{"formula": "Cu3Sn", "sg": "Pmmn", "case": "(010) cleavage, D0a, axes a > c > b, interlayer spacing at the cut 2.14 Å, symmetric mixed Cu–Sn termination", "xc": "r²SCAN+rVV10 on r²SCAN geometries", "remark": "not checked against measurements", "ideal work of separation to form two surfaces relaxed with (1×1) periodicity [J m⁻²]": 2.63, "unrelaxed cleavage energy (total for both faces) [J m⁻²]": 2.79, "rigid-block cohesive strength estimated at the separation of maximum traction in r2SCAN [GPa]": 18.5}
{"formula": "amorphous In-Zn oxide (In:Zn = 1:3)", "case": "O atom (bonded to 3 In and 2 Zn at 1.96 to 2.37 Å), defect-free, quenched sample 5", "xc": "r²SCAN with semicore states", "remark": "such values missed their lab check; a learned potential made the glass; the sign means little, as η is near 1", "¹⁷O QCC (C_Q) [MHz]": -2.74}